Simulation summary

alpha-Al2O3 [R-3c], Ca on Al's site next to La on Al's site, charge 0, spin 1/2, about C1 symmetry, nucleus: Al with 6 O at 1.80 to 1.99 Å, 1.96 Å from the atom with the most spin; PBEsol on HSE06 geometries; ²⁷Al nuclear quadrupole coupling constant (NQCC) 4.00 MHz; Voronoi spin population of the atom -0.005 electrons
2H-aluminium nitride, Zr_Al-O_N, charge -1, spin 1/2, about Cs symmetry, nucleus: Al with 3 N at 1.93 to 1.96 Å, 2.7 Å from the atom with the most spin; PBEsol on HSE06 geometries; ²⁷Al nuclear quadrupole coupling constant (NQCC) -9.12 MHz; Voronoi spin population of the atom 0.100 electrons